DFT results

Li₆MgSe₄ in P-42m, no. 111; r2SCAN; net magnetization: 0.00 μB per atom
Ta₅N₃ in C2/c, no. 15; r2SCAN; net magnetization: 0.00 μB per atom
Bi2Mn2O3S2 in I-4m2; r2SCAN+rVV10; ρ: 7.28 g/cm3; cohesive energy: 4.25 eV atom⁻¹
Fe₂Co₂B in Pmmn, no. 59; r2SCAN (remark: the magnetic order is undecided); highest magnetic moment on any atom: 3.11 μB; magnetisation μ0M: 1.72 T; absolute value of the spin polarization at EF: 9 %; energy of the lowest non-ferromagnetic order relative to the ferromagnetic state: -1 meV per magnetic atom; vs lab value: Fe2Co2B (amorphous): saturation magnetisation 1.499 T
Zr₂AgSi in Cmcm, no. 63; r2SCAN; net magnetization: 0.00 μB per atom
Nb₈V₃N₁₂ in R-3m, no. 166; r2SCAN; ρ: 7.40 g/cm3; energy relative to competing phases: 60 meV/atom; cohesive energy: 6.60 eV atom⁻¹; density of states at the Fermi level: 0.24 per eV per atom
Ba₃SnO in P6₃/mmc, no. 194; r2SCAN+rVV10; calculated band gap: 0.27 eV
Cu4Pd5Te8 in R3m, no spin; r2SCAN+rVV10; ρ: 8.29 g/cm3; cohesive energy: 3.63 eV atom⁻¹; density of states at the Fermi level: 0.611 per eV per atom
Cu3Cd2Zn in R-3m; r2SCAN+rVV10; bulk modulus B: 118 GPa
AcFe2Ge2 in C2/m; r2SCAN; formation energy: -0.38 eV atom⁻¹
LiBe3AlC2H2 in P63mc; r2SCAN; formation energy: -0.24 eV atom⁻¹
Ti₆Ge in Cmcm, no. 63; r2SCAN; ρ: 5.15 g/cm3; energy relative to competing phases: 43 meV/atom; cohesive energy: 4.81 eV atom⁻¹; density of states at the Fermi level: 0.64 per eV per atom
In₃C₂F in I4/mmm, no. 139; r2SCAN; net magnetization: 0.00 μB per atom
NiCrVO₅ in C2/c, no. 15; r2SCAN; bulk modulus B: 149 GPa
Bi3GaTe6 in P-3m1; r2SCAN+rVV10; net magnetization: 0.00 μB per atom
Cu₃Mg₃MnO₈ in C2/m, no. 12; HSE06; calculated direct gap Eg^dir: 3.80 eV